PdAgZn2 [P4/mmm], (110) surface, 4.0 Å film
functional: PET-MAD-S 1.6 (machine-learned potential)
γ_surf: 1.1 J/m^2

YIrPtSi2 [P4/nmm], (100) surface, 4.1 Å film
functional: HSE06
remark: doubtful: it includes the strain energy of another functional's geometry
γ_surf: 1.9 J/m^2

In4HgSe3 [Pmn21], (010) surface, 8.0 Å film
functional: GGA-PBEsol
γ_surf: 0.3 J/m^2

(11-20)-oriented hexagonal ordered ScTe0.5Se0.5 surface [P-6m2], 3.9 Å thick layer
functional: WC
remark: doubtful: it includes the strain energy of another functional's geometry
γ_surf: 0.6 J/m^2

Hf3PdNi2Al3 [P-62m], (10-10) surface, 12.0 Å film
functional: HSE06
remark: doubtful: it includes the strain energy of another functional's geometry
γ_surf: 2.3 J/m^2

NaAlSe2 [C2/c], (010) surface, 13.2 Å film
functional: SCAN
remark: doubtful: it includes the strain energy of another functional's geometry
γ_surf: 0.2 J/m^2

(010)-oriented monoclinic La3RuSn surface [P21/m], 3.6 Å thick layer
functional: HISS
remark: doubtful: it includes the strain energy of another functional's geometry
γ_surf: 0.9 J/m^2

(100)-oriented β-tungsten diphosphide surface, 4.7 Å thick layer
functional: GGA-PBEsol
γ_surf: 2.6 J/m^2

(10-10)-oriented hexagonal TiCu2 surface [P63/mmc], 4.2 Å thick layer
functional: HSE06
remark: doubtful: it includes the strain energy of another functional's geometry
γ_surf: 1.7 J/m^2

(110)-oriented monoclinic PdAu2Sn2Sb2 surface [C2/m], 11.8 Å thick layer
functional: HSE06
remark: doubtful: it includes the strain energy of another functional's geometry
γ_surf: 0.6 J/m^2

(110)-oriented cubic TiAuAl surface [F-43m], 10.7 Å thick layer
functional: PET-OMAD-S (machine-learned potential)
γ_surf: 1.9 J/m^2

(010)-oriented monoclinic In2HfSiO7 surface [Cm], 8.8 Å thick layer
functional: GGA-PBEsol
γ_surf: 1.0 J/m^2

SrCa2Au [P4mm], (110) surface, 5.3 Å film
functional: r2SCAN+SOC
remark: doubtful: it includes the strain energy of another functional's geometry
γ_surf: 0.5 J/m^2

(10-10)-oriented rhombohedral AuBi2Sb surface [R-3m], 5.0 Å thick layer
functional: r²SCAN
γ_surf: 0.3 J/m^2

(010)-oriented monoclinic RhCu5 surface [C2/m], 7.3 Å thick layer
functional: r²SCAN
γ_surf: 1.9 J/m^2

(110)-oriented tetragonal WCo2Al surface [P4/mmm], 9.6 Å thick layer
functional: MACE-MPA-0 (machine-learned potential)
γ_surf: 2.5 J/m^2